Computed values

| Compound | Symmetry | System | Method | Remark | Result |
|---|---|---|---|---|---|
| tantalum nitride | P-6m2 | gallium atom occupying a nitrogen lattice site (Ga_N), rich limits set by the pure elements or spontaneous vacancies, ignoring other compounds | PBEsol on r²SCAN geometries | not checked against measurements; may not be converged with the cell's size | solution energy of Ga under Ta-rich conditions, relative to bulk Ga 5.76 eV; solution energy of Ga under N-rich conditions, relative to bulk Ga 8.43 eV |
| Au on Si's site near the interface of pseudomorphic Si0.75Ge0.25 on Si(001) | - | 2.1 Å into the Si0.75Ge0.25 from interface 1, at a site bonded to 4 Si | r2SCAN meta-GGA | one site in one model; shallow levels aren't counted | q(E_F = E_VBM), Si0.75Ge0.25 0.00 e; lowest-energy charge state with the Fermi level at the Si0.75Ge0.25 CBM -1 e |
| tantalum | Im-3m | interstitial sulfur (S_i) diffusion, under 1 bar of S2, as if the solution stayed dilute and no compound formed | r²SCAN + harmonic transition-state theory | not checked against measurements; beyond the dilute limit, so only a formal value | base-10 logarithm of the permeability in atoms per meter per second at 100 °C 14.5; base-10 logarithm of the permeability in atoms per meter per second at 400 °C 15.7; base-10 logarithm of the permeability in atoms per meter per second at 800 °C 16.3 |
| tantalum hemicarbide | P-3m1 | interstitial nitrogen (N_i) diffusion | PBEsol on rescaled r²SCAN geometries | not checked against measurements | activation energy for migration in the (001) plane neglecting zero-point energy 2.72 eV; diffusion barrier in the (001) plane with r2SCAN zero-point correction 2.72 eV |